Calculated properties

crystal, symmetry, case, theory, energy relative to the unstrained cell [meV/atom], shear stress [GPa]
orthorhombic SnCsH, #40, sheared by +2.25% between the [010] and [100] axes, optB86b-vdW, 0.054, 0.023